First-principles data

| Compound | Symmetry | Theory | Heat of formation [eV per atom] |
|---|---|---|---|
| Y₃IrGa₅ | P6̄2m, #189 | r2SCAN meta-GGA | -0.84 |
| FePd₃Pt₁₂ | P4/mmm, #123 | r2SCAN meta-GGA | -0.11 |
| La3Co | P63/mcm | r2SCAN meta-GGA | 0.02 |
| Ba₆RhPtAu₂ | R3, #146 | r2SCAN meta-GGA | -0.56 |
| Lu(IO₃)F₂ | C2, #5 | r2SCAN meta-GGA | -2.31 |
| MgPtAgIn | F-43m | r2SCAN meta-GGA | -0.49 |
| Mn₆CN | R3̄, #148 | r2SCAN meta-GGA | -0.17 |
| Rh₅GaSn₂ | Pbam, #55 | r2SCAN meta-GGA | -0.46 |
| V₆InGa | Pm3̄, #200 | r2SCAN meta-GGA | -0.10 |
| Sr6Zn5In | Cmmm | r2SCAN meta-GGA | -0.23 |
| CsRb₂Pa₃S₈ | Cm, #8 | r2SCAN+rVV10 | -1.74 |
| LaPt3P | P4mm | r2SCAN meta-GGA | -1.13 |
| SrZnSi | C2/m | r2SCAN meta-GGA | -0.39 |
| CaIrIn | P-62m | r2SCAN meta-GGA | -0.51 |
| Ca₂Pd₄Ga₃ | Cmce, #64 | r2SCAN meta-GGA | -0.80 |
| La₅Ni | Cmcm, #63 | r2SCAN meta-GGA | -0.04 |